Simulation summary

## rock-salt sodium bromide
LDA results
calculated E_gap: 4.1 eV
measured: band gap = 7.5 eV (NaCl structure)